First-principles data

1. BaCaN12 (Pm): PET-OMat-S (machine-learned potential) (remark: doubtful: the cell and its end members may not have kept one structure) excess enthalpy over a mechanical mixture of P21/m BaN₆ and P21/m CaN₆ 19.31 meV atom⁻¹